Simulation summary

Calculations on Cu3TaSeS3 in R3m with PBEsol yield a hole effective mass (harmonic mean over directions) of 0.686 m_0, a Cu3TaS4–Cu3TaSe4 mixing energy (P-43m endmembers as reference) of -3.135 meV atom⁻¹, a GH of 26.97 GPa, an E_Hill of 67.14 GPa, a highest zone-center phonon frequency of the computed cell of 411.6 cm⁻¹ and a Hill-averaged Poisson ratio of 0.245.
Calculations on a neutral O interstitial in SiGe5N8 in I-4 (28-atom cell, from the pure elements) with r2SCAN yield an E_form of 1.25 eV.
Calculations on HfSnO4 in Cmmm with HSE06@PBE yield a theoretical smallest direct gap of 3.925 eV.
With r²SCAN+rVV10, we obtain for a two-dimensional structure of AlGaTe2 an ionization energy of 5.18 eV.
With LDA, we obtain for a two-dimensional structure of Sn3ZnO4 in I4mm (layer count 1) (remark: doubtful) an ionization energy of 5.51 eV.
With PW91, we obtain for the (11-20) facet of CdZn in P-6m2 (8.7 Å thick) a theoretical band gap of 0.00 eV.
With PW91, we obtain for the (110) facet of NbRuCoAl in P4mm (8.7 Å thick) a workfunction of 4.49 eV.
With PBEsol, we obtain for a neutral native Y interstitial (Y_i) in YGaN2 in P-4m2 (32-atom host supercell) (remark: doubtful) a net magnetic moment of the simulation cell (spin only) of 0.043 Bohr magnetons and a largest single-site spin moment (m_max) of 0.012 Bohr magnetons.